| Compound | Space group | Case | Functional | Result |
|---|---|---|---|---|
| IrPb intermetallic | Cmcm, no. 63 | - | MN15-L | density of states within about 0.4 eV of the Fermi level 0.469 states/eV per atom |
| iridium(IV) oxide | Pa-3, no. 205 | - | revTPSS | density of states within about 0.4 eV of the Fermi level 0.624 states/eV per atom |
| ordered Hf1.5Ti1.5Ni2Zn | I4mm, no. 107 | I4mm-type order, 44% pairs of dissimilar atoms | r2SCAN meta-GGA | density of states within about 0.4 eV of the Fermi level 1.032 states/eV per atom; energy relative to the I4/mmm order with 100% unlike pairs 1.175 meV/atom |
| U2Cu4As5 | I4/mmm | - | PBEsol+D3(BJ) | density of states within about 0.4 eV of the Fermi level 1.020 states/eV per atom; spin polarisation near the Fermi level 59.11 %; largest spin moment on one atom 1.450 μB |